DFT results

| compound | space group | case | method | remark | result |
|---|---|---|---|---|---|
| VNb2CN2 | Amm2 | - | PBEsol | - | volume 10 Å³ per atom |
| NbSi4C5 | I-4 | - | PET-OMAD-S (machine-learned potential) | - | shear modulus (Hill average) 94.89 GPa; Young's modulus (Hill average) 245.8 GPa; elastic constant C11 301.8 GPa; elastic constant C12 146.9 GPa; elastic constant C13 150.8 GPa; elastic constant C33 296.6 GPa |
| B2PAs | I-42d | -4.5% uniaxial strain along [110] | r2SCAN | without LO-TO splitting | highest zone-center phonon 825 cm⁻¹ |
| HgSbO2I | P21/m | - | PBEsol | - | bulk modulus 24 GPa |
| Ag6Ga | C2/m | - | MACE-MPA-0 (machine-learned potential) | - | lowest optical phonon at the zone centre (negative if imaginary) 55.93 cm⁻¹ |
| Sc2ZnAl3 | R-3m | - | r²SCAN-L | - | formation energy -0.5 eV per atom |
| MgCuCd2Se4 | I-42m | - | HISS | - | theoretical band gap 0.0 eV |
| Ba2MgSbO6 | Fm-3m | - | SevenNet-0 (machine-learned potential) | - | bulk modulus 104 GPa |
| Tl3AsO4 | P63 | - | HSE06 | - | theoretical band gap 3.4 eV |
| Cd3Zn2Se3STe | Cm | +2% uniaxial strain along [010], other dimensions held | rev-vdW-DF2 | - | energy relative to the unstrained cell 2.466 meV/atom; uniaxial stress, positive in tension 1.416 GPa |
| AgInCl4 | I-4 | at 3 GPa | PBEsol | - | lowest optical phonon at the zone centre (negative if imaginary) 34.78 cm⁻¹ |
| TiPt8 | I4/mmm | - | rev-vdW-DF2 | - | density of states within about 0.2 eV of the Fermi level 0.924 states/eV per atom |